{"formula": "Ni2InAuSn2", "sg": "P-4m2, No. 115", "xc": "r2SCAN+rVV10", "ΔEf [eV/atom]": -0.14}
{"formula": "TaMnFeSn", "sg": "F-43m, No. 216", "xc": "HISS", "calculated smallest valence-to-conduction band gap at the same k-point [eV]": 2.800, "hole effective mass (harmonic mean over directions) [m0]": 0.452, "Hill-averaged shear modulus GH [GPa]": 168.8, "polycrystalline Young's modulus (Hill) [GPa]": 412.3, "elastic modulus C11 [GPa]": 458.1, "elastic modulus C12 [GPa]": 141.1}
{"formula": "MgAg2GeS4", "sg": "P-42m, No. 111", "xc": "r2SCAN", "volume [Å³/atom]": 22.4}
{"formula": "Ba2SrGa2AsP3", "sg": "Cm, No. 8", "xc": "HSE06", "ΔEf [eV/atom]": -0.97}
{"formula": "ZnCd4S4Te", "sg": "I-4, No. 82", "xc": "HSE06", "lowest optical phonon frequency at Γ (imaginary shown as negative) [1/cm]": 53.02}
{"formula": "hexagonal dilithium peroxide", "sg": "P63/mmc, No. 194", "xc": "PET-MAD-S 1.6 (machine-learned potential)", "direction-averaged lattice contribution to the thermal conductivity at 300 K [W m-1 K-1]": 6.853, "300 K lattice thermal conductivity (LTC) transverse to the c axis [W m-1 K-1]": 7.420, "lattice contribution to the c-axis thermal conductivity at 300 K [W m-1 K-1]": 5.719, "orientation-averaged phonon thermal conductivity at 300 K for isotopically pure material [W m-1 K-1]": 6.933}
{"formula": "ordered Sn0.5Ge0.5", "sg": "P3m1, No. 156", "case": "at a pressure of 1.5 GPa", "xc": "PBEsol", "lowest optical phonon frequency at Γ (imaginary shown as negative) [1/cm]": 31.94}
{"formula": "Hf2S2SeTe", "sg": "P3m1, No. 156", "xc": "r2SCAN+rVV10", "ρ_calc [g/cm³]": 6.937, "nearest-neighbor distance averaged over all atoms [angstrom]": 2.640, "lattice parameter along the a axis [angstrom]": 3.733, "length of lattice vector c [angstrom]": 12.45, "average nearest-neighbor distance at the 6-coordinate Hf site [angstrom]": 2.659}